{"compound": "Al8Mo3", "space_group": "C2/m, No. 12", "system": "Mo_i center, beta = 101°", "method": "PBEsol + transition-state theory with r2SCAN vibrations", "remark": "the same calculation in r2SCAN missed its lab check on diffusion in compounds; its lowest form is Mo on Al's site plus Al interstitial; a lower path may exist", "base-10 logarithm of the b-axis defect diffusivity in cm²/s at 300 °C": -10.1}
{"compound": "cubic zinc-blende AlN with 25% of the cations substituted by Ca and 25% by Sn", "system": "cell and ions relaxed to zero stress, single Al24Ca12Sn12N48 SQS cell", "method": "PBEsol", "remark": "not checked against measurements", "cell length a [Å]": 4.722}
{"compound": "carborundum", "space_group": "P63mc, No. 186", "system": "Si-site Ge at the Si-core 30° partial (Shockley type, basal plane), 4H polytype, Burgers vector 1/3⟨1-100⟩, line along ⟨11-20⟩, glide plane (0001), core structure: glide set, with its core atoms paired along the line, one defect per 12.3 Å of line", "method": "r2SCAN", "remark": "this method missed its lab check in Si", "E_b to the dislocation (q = 0, E_b > 0 attractive) [eV]": 0.16}
{"compound": "a-Ga-Zn-O (cation ratio Ga:Zn = 5:1)", "system": "Ga atom (bonded to 4 O; 3.52 Å from the defect) at an O vacancy holding one H (charge +1; as H on metal; the missing O was bonded to 2 Ga and 1 Zn; nearest metals Ga at 2.0 Å, Ga at 2.0 Å, Zn at 2.6 Å, Ga at 3.1 Å and Ga at 3.3 Å)", "method": "HSE06 on r2SCAN geometries", "remark": "such values missed their lab check; a learned potential made the glass; the sign means little, as η is near 1", "⁷¹Ga quadrupole coupling constant (C_Q) [MHz]": -10.1}
{"compound": "Ti2CN", "space_group": "I41/amd, No. 141", "system": "diffusion of interstitial boron, highest saddle point for diffusion in the (001) plane, B coordinated by 1 N and 1 C", "method": "r2SCAN", "vibrational quantum of B for the lower of two modes orthogonal to the reaction coordinate (rigid host) [meV]": 114, "upper local-mode energy ħω_⊥ of boron transverse to the path (frozen host) [meV]": 143}
{"compound": "Ta substituting for Al at the (112)[1-10] symmetric tilt grain boundary in θ-CuAl2", "system": "one solute atom per 0.83 nm²", "method": "r2SCAN", "remark": "not checked against measurements; the fracture surfaces are metastable", "Rice-Wang embrittlement energy per solute atom, signed negative for embrittlers and positive for cohesion enhancers, solute not redistributed after cleavage [eV]": 2.07, "change in work of separation per unit area (solute left in its as-cleaved position) [J m⁻²]": 0.40, "E_seg^FS (substitutional in bulk CuAl2 → as-cleaved surface site, negative = bound) [eV]": 1.57}
{"compound": "α-cristobalite SiO2(101) with 4.9 Si-H per nm²", "system": "O atom (bonded to O and Si of the surface) of adsorbed atomic O, coverage 0.61 per nm²", "method": "r2SCAN+rVV10", "remark": "at best metastable, as a reacted form is lower; a bond of the surface opens", "length of the O–O bond to the surface [Å]": 1.49, "adsorbate–substrate bond distance d(O–Si) [Å]": 1.67, "height h above the top non-H atom of the adsorbate-free slab [Å]": 0.1}
{"compound": "metathesis reaction RuH2Cl2 + SiH4 → RuH3Cl + SiH3Cl in the gas phase", "method": "r2SCAN-D4//ωB97X-D3(BJ)", "remark": "not checked against measurements; a species has a lower, rearranged form; a species is a high-lying singlet, not what would really form", "H(products) − H(reactants) at 298 K [kJ/mol]": 58.8}
{"compound": "F-43m InAs host with titanium incorporated at 3.12% of the indium lattice positions (5.6×10²⁰ cm⁻³)", "system": "periodic charge-neutral dopants, lattice of the undoped crystal from vdW-corrected r2SCAN (rVV10), site point group -42m, no spin-orbit coupling", "method": "LAK on r2SCAN geometries", "remark": "not checked against measurements; another form is close in energy, and other methods may prefer it; one dopant per cell can't show mixed charge states", "number of itinerant carriers in the host bands per dopant": 0.00}
{"compound": "NH2/NH-terminated β-Si3N4(0001) (6.0 NH2 nm⁻², 6.0 NH nm⁻²)", "system": "band of the Si-N stretch of NH2 bonded to Hf and Si (one mode per cell) at the reacting site after the step N-Hf(NH2)(NMe2)2* + NH3 → N-Hf(NH2)2(NMe2)* + HNMe2 (earlier: Hf(NMe2)4 binds at N-H and loses NMe2 as HNMe2, then NH3 replaces the grafted group's NMe2 with NH2, releasing HNMe2), supercell cross-section 1.5 nm²", "method": "PBEsol", "remark": "another conformer than in r2SCAN+rVV10; the product may have lower forms", "average interatomic distance in the bonds that stretch [Å]": 1.767}
{"compound": "zircon (ZrSiO4)", "system": "La_Zr–Y_Zr, global-minimum configuration found for each charge state", "method": "HSE06", "remark": "not checked against measurements", "defect relaxation volume in charge state -1 at E_F = E_VBM [Å³]": 26.0, "relaxation volume in charge state -1 with the Fermi level at the conduction band minimum [Å³]": 21.6}
{"compound": "otherwise H-covered Si(110)", "system": "band of the Si-H stretch of SiH bonded to three Si (2 modes per cell) beside the reacting site before the step Si2H6(g) → SiH3* + SiH3* (at two bonded surface atoms (bare Ge and bare Ge)), 1.3 nm² cell", "method": "rev-vdW-DF2", "remark": "not checked against measurements", "absolute IR intensity A per cell (E-field perpendicular to the surface) [km/mol]": 20}
{"compound": "third transition state in the aqueous oxidation of the Ge-Ge bond of Ge(OH)3-GeH3 (a cluster model of germanium) by peracetic acid with HF", "system": "3 further explicit waters, etchant at 1 mol/L, its parts already together, multistep oxidation; at this point: Ge-O forms", "method": "B3LYP-D4/C-PCM", "Ge–Ge(leaving group) distance [Å]": 2.445, "unsigned wavenumber of the imaginary mode [cm-1]": 52, "Ge···O distance for the bond being formed [Å]": 2.651, "entering group–reaction centre–leaving group angle [°]": 80}
{"compound": "reaction AlH3(N(CH3)3)* → AlH2(N(CH3)3)* + H* on Al-terminated RuAl(100) precovered with 2.5 Me-amd per nm²", "system": "1.61 nm² cell, Me-amd: N,N'-dimethylacetamidinate", "method": "harmonic transition-state theory on RPBE//rev-vdW-DF2", "remark": "may be too fast, as any rise to the separated fragments isn't counted", "log₁₀ of the forward rate constant k_f (s⁻¹) at 200 °C": 4.4, "log₁₀ of the forward rate constant k_f (s⁻¹) at 300 °C": 5.9, "log₁₀ of the forward rate constant k_f (s⁻¹) at 400 °C": 7.0}
{"compound": "(110)-oriented germanium in which every top surface atom carries one H atom", "system": "etch step (*Ge)(*GeH)2Ge• + COF2(g) → (*Ge)(*GeH)2GeF + COF(g) (the dangling bond taking F from COF2), supercell cross-section 1.36 nm²", "method": "HSE06-D3(BJ)//r2SCAN+rVV10", "remark": "this method missed its lab check on barriers; semilocal DFT tends to lower or remove radicals' barriers", "barrier height ΔE‡ above the adsorbed pre-reaction complex [eV]": 1.50, "ΔE_TS vs. isolated reactants [eV]": 1.33, "reverse barrier from the adsorbed products [eV]": 0.97, "overall E_a (max. rise from any state to a later one, incl. desorption) [eV]": 1.50}
{"compound": "oxygen interstitial close to the amorphous HfO2/amorphous Al2O3 interface", "system": "0.9 Å into the amorphous HfO2 from interface 1, bonded to 1 Hf + 1 O at charge +2, bonded to 2 Al + 1 Hf at charge -2", "method": "TASK", "remark": "one site in one model; the glass itself may hold the carrier; includes a wider rearrangement of the stack; not converged with the cell's size; its depth differs with its charge; the same calculation in HSE06 missed its lab check", "0/-2 CTL referenced to the VBM of amorphous HfO2 [eV]": 0.67}
{"compound": "a-In–Ga–Zn–O with cation ratio In:Ga:Zn = 3:2:1", "system": "Ga atom (bonded to 4 O; 3.56 Å from the defect) at an O vacancy holding two H (charge 0; as two H on metals; the missing O was bonded to 2 In and 2 Ga; nearest metals Ga at 1.6 Å, Ga at 1.9 Å, In at 2.9 Å, In at 3.4 Å and In at 3.5 Å)", "method": "HSE06 on r2SCAN geometries", "remark": "such values missed their lab check; a learned potential made the glass; includes a lasting rearrangement of the glass", "⁷¹Ga quadrupole coupling constant (C_Q) [MHz]": 14.7}
{"compound": "indium(III) phosphide", "system": "O_P–V_In, -2 charge state, C_3v configuration", "method": "HSE06 at r2SCAN's lattice", "remark": "the cell may be too small", "⟨d(O–In)⟩ (defect O, 3 neighbors, 64-site cell, 1 k-point) [Å]": 2.187}
{"compound": "a-Ga-Zn-O (cation ratio Ga:Zn = 1:2)", "system": "Ga atom (bonded to 4 O; 3.45 Å from the defect) at interstitial H (charge +1; as a hydroxyl; nearest metals Ga at 2.5 Å, Zn at 2.5 Å, Zn at 2.8 Å, Ga at 3.0 Å and Zn at 3.3 Å)", "method": "HSE06 on r2SCAN geometries", "remark": "such values missed their lab check; a learned potential made the glass; includes a lasting rearrangement of the glass", "⁷¹Ga quadrupole coupling constant (C_Q) [MHz]": 19.0}
{"compound": "gallium(III) nitride", "system": "Rh_i center, charge +1, spin 1, about C3v symmetry, nucleus: Ga with 4 N at 1.94 to 1.96 Å, 3.95 Å from the atom with the most spin, mean of 3 alike", "method": "PBEsol on HSE06 geometries", "C_Q(⁶⁹Ga) [MHz]": 7.08, "Voronoi atomic spin population ρ [electrons]": 0.013}
{"compound": "a-In-Zn-O (cation ratio In:Zn = 5:1)", "system": "O atom (neighbours In at 2.11 Å (which has 5 O), In at 2.14 Å (5 O), In at 2.20 Å (5 O); 3.22 Å from the defect) at an O vacancy (charge +2; the missing O was bonded to 3 In; nearest metals In at 2.3 Å, In at 2.5 Å, In at 3.0 Å, In at 3.6 Å and In at 3.7 Å), broadening = 1 eV, energy calibrated to expt. ZnO peak", "method": "r2SCAN with half a core hole", "remark": "such values missed their lab check; a learned potential made the glass; includes a lasting rearrangement of the glass", "O K-edge onset energy (σ = 0.25 Mb) [eV]": 530.75, "O K-edge XAS centroid (528–548 eV) [eV]": 538.07, "photon energy of the 1st of 5 absorption maxima at the oxygen K edge [eV]": 531.9, "position of the 2nd of 5 oxygen K-edge absorption peaks [eV]": 533.4, "energy position of peak 3 of 5 in the O K-edge absorption spectrum [eV]": 535.2, "4th peak energy in O K-XANES (of 5 peaks) [eV]": 536.8}
{"compound": "the gas-phase ligand exchange PtH3F3 + BH3 → PtH4F2 + BH2F", "method": "ωB97X-D3(BJ)", "B–F internuclear separation for the new bond in the second-listed product [Å]": 1.32, "Mayer bond order of the second product's new boron–fluorine bond": 1.21, "Hirshfeld charge on B in the second product [e]": 0.26}
{"compound": "gaseous CF2BrI", "system": "name: bromodifluoroiodomethane", "method": "binary-encounter-Bethe (BEB) theory on Hartree-Fock orbitals with an ωB97M-V threshold", "remark": "this method missed its lab check", "maximum of the total ionization cross section σ_ion(E) for electron collisions [Å²]": 11.4}
{"compound": "metathesis reaction Al(CH3)2Cl + GeH4 → AlH(CH3)Cl + GeH3CH3 in the gas phase", "method": "PBE0-D3(BJ)//ωB97X-D3(BJ)", "remark": "not checked against measurements", "ΔH‡ (298 K, singlet path, vs. separated reactants) [kJ/mol]": 105.7}